PBEsol+D3 gives Zn4CdMg3S8 (P3m1) a CBM effective mass of 0.19 m₀.